Calculated properties

At the r2SCAN+rVV10 level, OsIr3 (Pm-3m, cubic) shows a mass per unit volume of 22.69 g/cm³, a cohesion energy of 7.82 eV/atom and a D(EF) of 0.787 per eV per atom.

In experiments on PbLu2S4 (phase not stated), the density is 6.964 g/cm³ (orthorhombic, X-ray density). According to r2SCAN+rVV10, PbLu2S4 (Pnma, orthorhombic) (spin-unpolarized) has a mass per unit volume of 6.92 g/cm³ and a cohesion energy of 5.32 eV/atom.

At the r2SCAN+rVV10 level, Zn3As2Se6 (I-43m) shows a mass per unit volume of 4.67 g/cm³, an energy relative to the most stable decomposition products of 31 meV/atom and a cohesion energy of 2.96 eV/atom.

At the HSEsol level, In17NbSb6S36 (Pm, monoclinic) shows a mass per unit volume of 4.75 g/cm³.